Simulation summary

When hydrogen interstitial defect in a-In-Hf-O, In/Hf = 5/1 (155-atom supercell, sample 4, EF at the CBM, referenced to ½H2) is calculated with HSE06 (relaxed in HSE06) (remark: a learned potential made the glass; the activation energy is too high, to judge by measurements on In-Ga-Zn oxides), the sum of the lowest formation energy and the long-range migration barrier, charge +1 is 0.21 eV.
When the reaction Hf* + 4 F* + 3 SiH4(g) → Hf vacancy + HfH3F(g) + 3 SiH3F(g) at a top Hf atom (originally bonded to 6 F) on amorphous-state HfOF2 (surface unit cell of 1.39 nm²) is calculated with rev-vdW-DF2//r2SCAN+rVV10 (remark: r2SCAN+rVV10 missed its lab check on which materials etch; one site of one small amorphous model), the overall reaction energy, normalised to the number of atoms removed is 5.78 eV.
When tin-doped c-SrTiO3 (Pm-3m) (Sn on 6.25% of Ti sites, 1.0×10²¹ Sn atoms per cm³) (non-SOC calculation, ordered array of neutral impurities, host at its undoped r2SCAN lattice constants) is calculated with TASK on r2SCAN geometries (remark: not checked against measurements; forms that distort the whole host were lower), the shift of the valence band maximum on doping, referenced to the host atomic cores is -0.021 eV, the Bloch spectral weight of the VB edge is 100 %, the Sn character of the VBM is 0.0 %, the dopant-induced CB edge shift (host-core reference) is 0.054 eV, the spectral weight retained by the conduction band edge is 72 % and the Sn-projected weight of the conduction-band edge is 0.0 %.
We ran ωB97M-V/SMD//B3LYP-D4 with no outer waters on the water-solvated [Ru(C6H5O7)(OH)(H2O)2] complex (octahedral, triplet, ligand bound by 1 alcohol O and 2 carboxyl O, protonated at carboxyl O; ligand, in any protonation state: citrate) and found that its partial charge on Ru from IAO population analysis is 1.62 e, its net IAO charge of the citrate ligand is -1.61 e, its intrinsic atomic orbital (IAO) charge of the hydroxo ligand is -0.42 e, its average IAO charge per water ligand is 0.20 e, its intrinsic atomic orbital (IAO) charge of the most positive hydrogen is 0.450 e and its Ru spin population is 1.55.
When S on O's site next to interstitial H in monoclinic HfO2 [P21/c] (charge 0, spin 1/2, on the O site with 3 Hf at a mean 2.08 Å, about C1 symmetry, nucleus: O with 3 Hf at 2.05 to 2.11 Å and 1 H at 2.31 Å, 2.31 Å from the atom with the most spin) is calculated with hybrid DFT (HSE06) (remark: this charge is never the stable one), the smallest-magnitude principal value of the ¹⁷O hyperfine tensor is -2.03 MHz, the intermediate-magnitude principal value of the ¹⁷O hyperfine tensor is -2.48 MHz, the largest-magnitude principal value of the ¹⁷O hyperfine tensor is -10.9 MHz and the core contribution to the ¹⁷O Fermi contact term is 1.98 MHz.
We ran DFT (r2SCAN) on an O atom (bonded to 2 In and 2 Zn; 3.85 Å from the defect) at interstitial H (charge +1; as a hydroxyl; nearest metals Zn at 2.5 Å, In at 2.6 Å, In at 2.6 Å, In at 2.7 Å and In at 3.1 Å) in amorphous In-Zn-O with In:Zn = 1:1 (remark: such values missed their lab check; a learned potential made the glass; includes a lasting rearrangement of the glass) and found that its C_Q (e²qQ/h) of ¹⁷O is 2.24 MHz and its electric field gradient asymmetry parameter is 0.67.
We ran optB86b-vdW on r2SCAN geometries on vacancy-mediated Os diffusion in iridium oxide IrO2 [#136] (at an Ir lattice site with a paired Ir vacancy, rich limits bounded by the pure elements or by spontaneously forming vacancies, no competing compounds included) (remark: the same calculation in r2SCAN missed its lab check; diffusion in real samples may be far faster) and found that its diffusion activation energy at the equilibrium vacancy concentration under Ir-rich conditions is 7.59 eV and its diffusion activation energy at the equilibrium vacancy concentration under O-rich conditions is 4.75 eV.
When Ge [#194] (hexagonal-diamond structure, in tension along [10-10], other stresses relaxed) is calculated with DFT (r2SCAN), the minimum acoustic wave modulus ρv_min² (17.5% strain in tension) is 11.2 GPa.
We ran BEEF-vdW on rev-vdW-DF2 geometries on an ordered monolayer of the phosphonic acid C7H9O3P (R-PO(OH)2 → RPO3H* + H*, R = benzyl, H* on a surface anion) on clean AlN(10-10) surface (molecules packed at 3.24 per nm², 1 to a cell) (remark: this kind of calculation missed its lab check; such changes were mostly too negative; protons moved, so the layer isn't quite the equation's product) and found that its change in work function after coating, taken as the vacuum-level step with band bending neglected is 1.11 eV.
We ran ωB97M-V with measured sublimation enthalpies on the reaction MoO2I2(g) + 2 NH3(g) → Mo(s) + H2(g) + I2(g) + N2(g) + 2 H2O(g) (remark: this method missed its lab check) and found that its ΔrH(298 K) is 0.12 eV.
When the reaction Ga-O + H2S → Ga-SH + H-O of one molecule with one Ga-O bond in amorphous Ga2O3 (at one 1.91 Å bond picked for a low transition state, with the attacked Ga bonded to 5 O, and the leaving O to 3 Ga at angles of 120° and 121° to the bond) is calculated with r2SCAN+rVV10 (remark: this method missed its lab check on reaction energies; a learned potential made the glass; other bonds change too; the search is unsure in glasses with a metal; the attacked bond doesn't fully break), the product-state energy with the free molecule plus empty glass as the zero of energy (negative = more stable) is 0.38 eV.
We ran r2SCAN+rVV10 on ZrCl4 on the (111) face of fluorinated bixbyite In2O3 with 10.1 F/nm² (molecularly adsorbed at 0.56 per nm²) (remark: one of several forms of this termination; a bond of the surface opens) and found that its deformation energy of the surface is 2.59 eV, its adsorbate deformation energy is 1.58 eV, its interaction energy of the deformed adsorbate and surface is -6.69 eV, its non-local van der Waals contribution to the adsorption energy is -0.53 eV, its change in zero-point energy upon adsorption is 0.03 eV and its highest harmonic wavenumber of the adsorbate is 400 cm^-1.